Compound  Symmetry  System  Functional  Remark  Result
YAuO2  P63/mmc  +0.5% biaxial strain in the (0001) plane  GGA-PBEsol  -  theoretical bandgap energy 2.62 eV
C22H15Br2O6P  #1  -  MGGAC  doubtful  electron effective mass 4.35 m_e